Simulation summary

HSE12s gives Mo2SnS3Se3 [P3m1] a calculated band-gap energy of 0.00 eV.
r2SCAN+rVV10 predicts that Ge4Se3Te [Pm] (-1.6% [010] uniaxial strain) has a mean atomic volume of 24.8 A^3/atom.
rVV10 predicts that COSe [R3m] (remark: doubtful) has an effective mass of electrons of 1.27 m_0.
PET-OMAD-S (machine-learned potential) predicts that Ge3Sn3Se4Te2 [C2/m] has a mean atomic volume of 25.6 A^3/atom.
HSE06 hybrid DFT gives Sr2SH2 [P-3m1] a lattice parameter a of 4.213 Å, a lattice constant c of 6.873 Å, a ρ of 3.289 g/cm³, an average nearest-neighbor distance ⟨dNN⟩ of 2.609 Å, a minimum first-shell distance around S of 2.992 Å and a first-shell S bond distance (max.) of 2.992 Å.
Stillinger-Weber (force field) gives Cd5S3Te2 [Imm2] (+0.75% biaxial strain parallel to (010)) a mean atomic volume of 28.5 A^3/atom.
LAK predicts that Cs3RbSe2 [P-4m2] has a calculated band-gap energy of 1.89 eV.
r2SCAN meta-GGA predicts that NaLiBa2Nb4O12 [I4/mmm] (pressure: 6 GPa) has a DOS near EF (about ±0.4 eV) of 0.175 states/eV per atom.
DFT (PBEsol) gives RuAg2CuO4 [P2/m] a total magnetic moment per atom of 0.15 μ_B/atom.
HSE06 hybrid DFT gives ScNb3C2P2 [P3m1] (+0.5% uniaxial strain along [1-100]) a mean atomic volume of 13.8 A^3/atom.
r2SCAN meta-GGA predicts that Sr2AgTl [P21/m] (on the lattice of Sr2AgAl) has a DOS near EF (about ±0.2 eV) of 0.579 states/eV per atom.
DFT (PBEsol) predicts that KMgSbBr2Cl4 [C2] has a formation energy from the elements of -1.45 eV atom⁻¹.
DFT (PBEsol) gives CoNi3Cu3 [I4mm] a lattice parameter a of 2.459 Å, a lattice constant c of 24.98 Å, a ρ of 9.363 g/cm³ and an average nearest-neighbor distance ⟨dNN⟩ of 2.448 Å.
HSE06 hybrid DFT gives Ba3Al2Ge2 [Immm] a bulk modulus B of 36 GPa.
r2SCAN+D3(BJ) predicts that SO2 [Aea2] (+1% uniaxial strain along [010]) has a hole conductivity effective mass (directional harmonic mean) of 1.872 m_0, a strain energy of -0.033 meV/atom and a uniaxial normal stress (compression negative) of 0.176 GPa.
r2SCAN meta-GGA predicts that BaZnGa2In [I-4m2] has a formation energy from the elements of -0.45 eV atom⁻¹.